DFT results

| compound | space group | case | lab value | theory | remark | result |
|---|---|---|---|---|---|---|
| trigonal Mg2PbCl6 | P-31m | - | - | DFT (PBEsol) | - | lowest photon energy hν with α ≥ 10 μm⁻¹ 4.200 eV; R(589 nm) 12.25 %; real part of the complex refractive index at 589 nm 2.077; optical extinction coefficient at a wavelength of 589 nm 0.000; real part of the complex refractive index at 193 nm 1.301; optical extinction coefficient at a wavelength of 193 nm 0.765 |
| tetragonal Cu2SrGeS4 | I-42m | - | - | AK13 | - | lowest photon energy hν with α ≥ 10 μm⁻¹ 2.356 eV; R(589 nm) 23.25 %; real part of the complex refractive index at 589 nm 2.862; optical extinction coefficient at a wavelength of 589 nm 0.034; real part of the complex refractive index at 193 nm 2.485; optical extinction coefficient at a wavelength of 193 nm 0.966 |
| monoclinic ZnPbMg2Te4 | Pm | +1.5% [100] uniaxial strain, lateral dimensions fixed | - | HSE06 hybrid DFT | - | lowest photon energy hν with α ≥ 10 μm⁻¹ 2.491 eV; R(589 nm) 27.73 %; real part of the complex refractive index at 589 nm 3.225; optical extinction coefficient at a wavelength of 589 nm 0.028; real part of the complex refractive index at 193 nm 1.669; optical extinction coefficient at a wavelength of 193 nm 2.132 |
| tetragonal WV2HfO10 | P4 | - | - | r²SCANh | doubtful: the cell's symmetry or starting geometry may have kept it from a lower structure | lowest photon energy hν with α ≥ 10 μm⁻¹ 4.081 eV |
| Ca2MgSi2O7 | P-421m | - | refractive index = 1.63 (akermanite, at 589 nm, single value for birefringent crystal) | SCAN | - | lowest photon energy hν with α ≥ 10 μm⁻¹ 6.461 eV; R(589 nm) 6.498 %; real part of the complex refractive index at 589 nm 1.684; optical extinction coefficient at a wavelength of 589 nm 0.000; real part of the complex refractive index at 193 nm 2.019; optical extinction coefficient at a wavelength of 193 nm 0.142 |
| Sb2STe2 | P2/m | +2% uniaxial strain along [010] | - | HSE06+D3 | - | lowest photon energy hν with α ≥ 10 μm⁻¹ 1.194 eV; R(589 nm) 56.71 %; real part of the complex refractive index at 589 nm 5.249; optical extinction coefficient at a wavelength of 589 nm 3.074; real part of the complex refractive index at 193 nm 1.091; optical extinction coefficient at a wavelength of 193 nm 1.746 |
| 2H β-GaSe | - | - | GaSe (phase not stated): refractive index = 2.94 (at 589 nm) | B3LYP | - | lowest photon energy hν with α ≥ 10 μm⁻¹ 3.815 eV; R(589 nm) 22.20 %; real part of the complex refractive index at 589 nm 2.782; optical extinction coefficient at a wavelength of 589 nm 0.002; real part of the complex refractive index at 193 nm 2.021; optical extinction coefficient at a wavelength of 193 nm 2.126 |
| orthorhombic CdLi2SiSe4 | Pmn21 | - | - | evGW0@PBEsol | - | lowest photon energy hν with α ≥ 10 μm⁻¹ 4.256 eV; R(589 nm) 15.44 %; real part of the complex refractive index at 589 nm 2.294; optical extinction coefficient at a wavelength of 589 nm 0.000; real part of the complex refractive index at 193 nm 2.517; optical extinction coefficient at a wavelength of 193 nm 1.345 |
| monoclinic PbZrCa2O6 | P21/c | - | - | r2SCAN meta-GGA | - | lowest photon energy hν with α ≥ 10 μm⁻¹ 3.436 eV; R(589 nm) 14.78 %; real part of the complex refractive index at 589 nm 2.249; optical extinction coefficient at a wavelength of 589 nm 0.000; real part of the complex refractive index at 193 nm 2.464; optical extinction coefficient at a wavelength of 193 nm 1.237 |
| monoclinic SnZnY2O6 | C2/m | - | - | DD-RSH-CAM | - | lowest photon energy hν with α ≥ 10 μm⁻¹ 7.096 eV; R(589 nm) 9.392 %; real part of the complex refractive index at 589 nm 1.884; optical extinction coefficient at a wavelength of 589 nm 0.000; real part of the complex refractive index at 193 nm 2.228; optical extinction coefficient at a wavelength of 193 nm 0.036 |
| trigonal PoBiBr | P3m1 | - | - | MS1 | - | lowest photon energy hν with α ≥ 10 μm⁻¹ 1.670 eV; R(589 nm) 45.13 %; real part of the complex refractive index at 589 nm 4.738; optical extinction coefficient at a wavelength of 589 nm 1.272; real part of the complex refractive index at 193 nm 0.690; optical extinction coefficient at a wavelength of 193 nm 1.259 |
| Mg8TiSi3O16 | Pm | - | - | r2SCAN meta-GGA | - | lowest photon energy hν with α ≥ 10 μm⁻¹ 5.660 eV; R(589 nm) 7.129 %; real part of the complex refractive index at 589 nm 1.728; optical extinction coefficient at a wavelength of 589 nm 0.000; real part of the complex refractive index at 193 nm 2.067; optical extinction coefficient at a wavelength of 193 nm 0.191 |
| cubic HgCdBe6Se8 | F-43m | lattice parameters set to Be6CdHgS8 values | - | HSE06 hybrid DFT | - | lowest photon energy hν with α ≥ 10 μm⁻¹ 4.185 eV; R(589 nm) 19.46 %; real part of the complex refractive index at 589 nm 2.579; optical extinction coefficient at a wavelength of 589 nm 0.000; real part of the complex refractive index at 193 nm 3.502; optical extinction coefficient at a wavelength of 193 nm 1.225 |
| orthorhombic InKS2 | Pccn | lattice parameters set to AgInS2 values | - | HSE06 hybrid DFT | doubtful: a control may not isolate what it is meant to, or may not be quite as described | lowest photon energy hν with α ≥ 10 μm⁻¹ 3.635 eV; R(589 nm) 16.02 %; real part of the complex refractive index at 589 nm 2.335; optical extinction coefficient at a wavelength of 589 nm 0.000; real part of the complex refractive index at 193 nm 2.245; optical extinction coefficient at a wavelength of 193 nm 1.448 |
| cubic RhThAs | F-43m | - | - | MS2 | - | lowest photon energy hν with α ≥ 10 μm⁻¹ 1.338 eV; R(589 nm) 44.63 %; real part of the complex refractive index at 589 nm 2.911; optical extinction coefficient at a wavelength of 589 nm 2.394; real part of the complex refractive index at 193 nm 1.760; optical extinction coefficient at a wavelength of 193 nm 2.771 |
| trigonal TiBaAs2O8 | P-3 | - | - | r2SCAN meta-GGA | - | lowest photon energy hν with α ≥ 10 μm⁻¹ 3.803 eV; R(589 nm) 11.54 %; real part of the complex refractive index at 589 nm 2.029; optical extinction coefficient at a wavelength of 589 nm 0.000; real part of the complex refractive index at 193 nm 2.177; optical extinction coefficient at a wavelength of 193 nm 0.771 |
| monoclinic GaSnSiN3 | Cc | - | - | DD-r²SCANH | - | lowest photon energy hν with α ≥ 10 μm⁻¹ 3.351 eV; R(589 nm) 20.78 %; real part of the complex refractive index at 589 nm 2.675; optical extinction coefficient at a wavelength of 589 nm 0.000; real part of the complex refractive index at 193 nm 2.439; optical extinction coefficient at a wavelength of 193 nm 1.375 |
| monoclinic Al6As5Sb | Pm | - | - | CAM-B3LYP | - | lowest photon energy hν with α ≥ 10 μm⁻¹ 5.930 eV; R(589 nm) 18.02 %; real part of the complex refractive index at 589 nm 2.475; optical extinction coefficient at a wavelength of 589 nm 0.000; real part of the complex refractive index at 193 nm 4.159; optical extinction coefficient at a wavelength of 193 nm 0.664 |
| tetragonal Cu2KCsC4 | P4/mmm | - | - | HSE06 hybrid DFT | - | lowest photon energy hν with α ≥ 10 μm⁻¹ 3.108 eV; R(589 nm) 10.88 %; real part of the complex refractive index at 589 nm 1.985; optical extinction coefficient at a wavelength of 589 nm 0.000; real part of the complex refractive index at 193 nm 1.267; optical extinction coefficient at a wavelength of 193 nm 0.353 |
| K3Ca2F7 | I4/mmm | - | - | GW (G0W0 from HSE06) | - | lowest photon energy hν with α ≥ 10 μm⁻¹ 11.38 eV; R(589 nm) 2.101 %; real part of the complex refractive index at 589 nm 1.339; optical extinction coefficient at a wavelength of 589 nm 0.000; real part of the complex refractive index at 193 nm 1.378; optical extinction coefficient at a wavelength of 193 nm 0.000 |
| trigonal Al2MgSiO6 | P-3m1 | - | - | r²SCAN+D3(BJ) | - | lowest photon energy hν with α ≥ 10 μm⁻¹ 6.694 eV; R(589 nm) 7.077 %; real part of the complex refractive index at 589 nm 1.725; optical extinction coefficient at a wavelength of 589 nm 0.001; real part of the complex refractive index at 193 nm 1.968; optical extinction coefficient at a wavelength of 193 nm 0.114 |
| rhombohedral BiTaLi2O6 | R3 | shear strain of +4.5% between the [0001] and [11-20] directions | - | r2SCAN meta-GGA | - | lowest photon energy hν with α ≥ 10 μm⁻¹ 2.655 eV; R(589 nm) 20.45 %; real part of the complex refractive index at 589 nm 2.651; optical extinction coefficient at a wavelength of 589 nm 0.008; real part of the complex refractive index at 193 nm 1.871; optical extinction coefficient at a wavelength of 193 nm 1.454 |
| tetragonal ZrHf2SiO8 | P-42m | - | - | DFT (PBEsol) | - | lowest photon energy hν with α ≥ 10 μm⁻¹ 5.273 eV; R(589 nm) 14.33 %; real part of the complex refractive index at 589 nm 2.218; optical extinction coefficient at a wavelength of 589 nm 0.000; real part of the complex refractive index at 193 nm 2.634 |
| rhombohedral WMn3O6 | R-3 | - | - | GW (G0W0 from r²SCAN) | not the ground state | lowest photon energy hν with α ≥ 10 μm⁻¹ 2.535 eV; R(589 nm) 20.39 %; real part of the complex refractive index at 589 nm 2.647; optical extinction coefficient at a wavelength of 589 nm 0.000; real part of the complex refractive index at 193 nm 2.297; optical extinction coefficient at a wavelength of 193 nm 1.041 |